Calculations on WC-type molybdenum phosphide (at 4 GPa) with PBEsol yield a resistivity times mean free path, ρλ (in the basal plane) of 12.35 10⁻¹⁶ Ω m² and a resistivity times mean free path, ρλ (along c) of 8.901 10⁻¹⁶ Ω m².